Calculated properties

According to HSEsol, rhombohedral K₄BeP₂ in R-3m, rhombohedral has a net moment of 0.00 μB per atom.

According to r²SCAN, Li3Mn4Fe2Al3 in P-3m1 has a net moment of 0.00 μB per atom.

At the r2SCAN+U level, Li5Fe2O7 in C2/c shows a net moment of 0.00 μB per atom.

According to r²SCAN, monoclinic U₂TaWN₆ in C2/m, monoclinic has a net moment of 0.00 μB per atom.

According to r2SCAN+U, tetragonal Cs₈Mn₅F₂₄ in P4/mmm, tetragonal has a net moment of 0.08 μB per atom.

At the GGA-PBE level, rhombohedral Mn₄Si₃S in R3, rhombohedral shows a net moment of 0.25 μB per atom.

At the r2SCAN+rVV10 level, tetragonal CaSb₂O₄ in I4/mmm, tetragonal shows a net moment of 0.00 μB per atom.

According to r²SCAN, rhombohedral Li₃Tl₂F₇ in R3m, rhombohedral has a net moment of 0.00 μB per atom.

According to rev-vdW-DF2, rhombohedral K₂Pt₃Ga in R-3m, rhombohedral has a net moment of 0.00 μB per atom.

At the r2SCAN+rVV10 level, BaP2 in C2221 shows a net moment of 0.00 μB per atom.

At the r2SCAN+rVV10 level, NbReO6 in P4mm shows a net moment of 0.00 μB per atom.

According to r²SCAN, tetragonal Fe₄Rh in I4/m, tetragonal has a net moment of 2.43 μB per atom. In experiments on Fe0.8Rh0.2 (alloy), the saturation moment per atom is 2.42 μB.

At the r2SCAN+U level, Cs3CoFe3O8 in P1 shows a net moment of 0.00 μB per atom.

According to GGA-PBE, monoclinic Tm(OH)₂Cl in P2₁/m, monoclinic (remark: 4f moments left out) has a net moment of 0.00 μB per atom.

At the GGA-PBE level, trigonal Eu₂PI₂ in P-3m1, trigonal shows a net moment of 2.60 μB per atom.

At the r2SCAN+rVV10 level, orthorhombic CsCrI₃ in Pnnm, orthorhombic shows a net moment of 0.00 μB per atom.